Simulation summary

Compound & Symmetry & System & Theory & Remark & Magnetic moment per atom [μB per atom] & experiment \\
\hline
MnCo2Ge & Fm-3m & +1.6% strain along [111], no Poisson relaxation & WC & - & 1.25 & unstrained MnCo2Ge (L21, Fm-3m): saturation moment per atom = 1.28 μB (spontaneous magnetisation at 4.2 or 5 K) \\
Ca2VO3 & Immm & +1.6% strain along [010], no Poisson relaxation & HLE16 & - & 0.00 & - \\
GdCuO2 & P63/mmc & under 3 GPa pressure & PBEsol & - & 1.75 & - \\
CoNi2Cu & P4/mmm & on the lattice of CoPt2Cu & r2SCAN & - & 0.85 & - \\
CrRu2Si & R-3m & - & optB86b-vdW & - & 0.00 & - \\
BaRuAsO6 & P312 & - & LDA (VWN) & not the ground state & 0.26 & - \\
Mn2RhB2 & Cmmm & +3% shear strain between [010] and [001] & vdW-DF-cx & - & 1.10 & - \\
LiFe2IO6 & R3 & on the lattice of LiNi2IO6 & PBEsol & - & 0.00 & - \\
HfFe5 & F-43m & [110] axis strained uniaxially by +1.2% & LDA & - & 1.71 & - \\
MnNi5 & Cmmm & [100], [010] shear strain component = +1.12% & r2SCAN+rVV10 & - & 1.17 & - \\
ZrV3Ru4 & Im-3m & - & AM05 & - & 0.22 & - \\
Ba2CrSbO6 & Fm-3m & - & N12 & - & 0.30 & - \\